Computed values

A substitutional sulfur impurity at the selenium site (site 1 of 3) in Sc8As3Se4 (space group C2/m) (12.5% S) was studied in MVS, where its DOS near EF (about ±0.4 eV) equals 0.452 states/eV per atom. Within DSH, a neutral fluorine vacancy (site 1 of 2) in PbGe2F6 (space group C2/m) (36-atom cell) is found to have a theoretical highest occupied to lowest unoccupied eigenvalue gap of 3.054 eV, a total magnetization of the cell of 1 μ_B and a highest spin moment of any atom of 0.081 μ_B. Ni7AgB4 (space group Amm2) (far pair) was studied in PBEsol, where its DOS near EF (about ±0.4 eV) equals 0.568 states/eV per atom and its pair binding energy (negative = bound) equals -0.230 eV. Within r2SCAN, the (010) Zr5CN4 surface (space group Immm) (9.1 Å film) is found to have an average distance from each atom to its closest neighbor of 2.200 angstrom, a vertical distance between the film's topmost and bottommost nuclei of 7.025 angstrom and a min. internuclear distance of 2.080 angstrom. A sheet of Sb2OSSe (space group C2/m) (1 layer) was studied in HSE06+D3, where its theoretical band gap equals 2.48 eV. Within PBEsol, HfNb2Ga2 (space group P4/mbm) is found to have a formation energy per atom of -0.45 eV atom⁻¹. Within PBEsol+DMFT, the (110) Mn3Co surface (space group P4/mmm) (3.9 Å film) is found to have a largest screened d-shell local moment in the paramagnetic phase of 3.327 μ_B and a highest instantaneous on-site magnetic moment of the d electrons of 3.534 μ_B. Within PBEsol, the (100) Cd5SSe4 surface (space group I-4m2) (4.3 Å film) is found to have a theoretical band gap of 1.88 eV.